First-principles data

[B3LYP-D4/C-PCM] the first transition state in the aqueous cleavage of the Si-N bond of Si(OH)3-NHSi(OH)3 (a cluster model of silicon nitride) by F⁻ with NH4⁺, 3 further explicit waters, etchant at 1 mol/L, its parts already together, associative path; at this point: Si-F forms: d(Si–N) for the bond to the leaving group = 1.718 Å, magnitude of the imaginary vibrational frequency = 170 cm^-1, bond-forming Si–F distance = 2.209 Å, forming bond–leaving group bond angle = 85 °
[B3LYP-D4/C-PCM] first TS in the aqueous-phase, NH₃-promoted hydrolysis of the Si-N bond of silicon nitride modeled as the cluster Si(NHSiH₃)(NH₂)₂-NHSiH₃, 3 further explicit waters, etchant at 1 mol/L, associative path; at this point: Si-O forms and H transfer: d(Si–N) for the bond to the leaving group = 1.744 Å, magnitude of the imaginary vibrational frequency = 812 cm^-1, bond-forming Si–O distance = 2.122 Å, forming bond–leaving group bond angle = 85 °